1. calcium molybdenum oxide (space group P4/nbm, #125): r²SCAN conduction-band effective mass 1.63 m0
2. ordered CuAl0.5Ga0.5Br4 (space group C2, #5): GGA-PBEsol conduction-band effective mass 0.43 m0
3. ZrMoWO8 (space group Cm, #8): OFR2 (remark: doubtful: it relaxed to a cell whose proportions differ from the given one's by over 8%) conduction-band effective mass 1.11 m0
4. RaGa2Br6 (space group R3, #146), atomically thin sheet, 1L: rVV10 conduction-band effective mass 0.96 m0
5. CuHfNS (space group R-3m): r²SCAN conduction-band effective mass 0.80 m0
6. BeOsSi (space group I4mm, #107): HSE conduction-band effective mass 0.51 m0
7. BiSbSe2Te (space group P21/m): DFT-LDA (remark: doubtful: the gap is so narrow that the bands may be inverted) conduction-band effective mass 0.10 m0
8. K2AsOF5 (space group I4mm): r²SCAN conduction-band effective mass 0.82 m0
9. Zn4SeTeS2 (space group Cm): GGA-PBEsol conduction-band effective mass 0.13 m0
10. TeSe2 (space group C2/m, #12), atomically thin sheet, number of layers: 3: r²SCAN+D3(BJ) conduction-band effective mass 0.25 m0
11. Fr2NiH4 (space group I4/mmm): mBJ conduction-band effective mass 0.70 m0
12. Ca2Mn2VO8 (space group C2): r²SCAN conduction-band effective mass 3.59 m0
13. ordered Hf0.5Zr0.5Mo2O8 (space group C2, #5): HLE17 conduction-band effective mass 1.81 m0
14. PbBi2Po4 (space group R-3m, #166), atomically thin sheet, number of layers: 2: HSE conduction-band effective mass 0.06 m0
15. KLiTe (space group P4/nmm, #129): optB88-vdW conduction-band effective mass 0.22 m0
16. SnAt2 (space group P63mc, #186), atomically thin sheet, number of layers: 3: rVV10 conduction-band effective mass 0.17 m0
17. ordered LuMo0.5W0.5N3 (space group R3, #146): GGA-PBEsol conduction-band effective mass 0.54 m0
18. Ti2SnO6 (space group P-31m, #162): r²SCAN conduction-band effective mass 0.85 m0
19. MnS6F2 (space group C2/m, #12): rVV10 (remark: not the ground state) conduction-band effective mass 0.77 m0
20. WMo2S3Te3 (space group Cm, #8): rVV10 (remark: doubtful) conduction-band effective mass 0.58 m0
21. K4SnPbSe2Te2 (space group Pm, #6): DFT-LDA conduction-band effective mass 0.35 m0
22. CaAl2Se4 (space group I422, #97): r²SCAN conduction-band effective mass 0.41 m0
23. Hf2ZrSnS8 (space group C2/m), sheet, 2 layers: BEEF-vdW conduction-band effective mass 0.39 m0
24. ordered CdSn0.5Si0.5P2 (space group I-4, #82): HISS conduction-band effective mass 0.20 m0
25. Cs2SnCl4I2 (space group I4/mmm, #139): HSE conduction-band effective mass 0.48 m0
26. La3AuS6 (space group P-1, #2): r²SCAN conduction-band effective mass 1.27 m0
27. ordered Au2MgSi0.5Ge0.5S3Se (space group Cm, #8): DFT-LDA conduction-band effective mass 0.39 m0
28. ordered CdSe0.2Te0.8 (space group I-4m2, #119): r²SCAN conduction-band effective mass 0.09 m0
29. ordered GeS0.5Te0.5 (space group Pmc21, #26), atomically thin sheet, number of layers: 2: HSE (remark: doubtful: the result may have an error that comes from the set-up or the analysis) conduction-band effective mass 0.42 m0
30. GaS2 (space group P-1, #2), atomically thin sheet, number of layers: 2: HISS conduction-band effective mass 0.35 m0
31. Sn3S4Se2 (space group C2/m, #12): rev-vdW-DF2 (remark: doubtful) conduction-band effective mass 0.33 m0
32. Mg2Cd4SeS4Te (space group Cm): GGA-PBEsol conduction-band effective mass 0.13 m0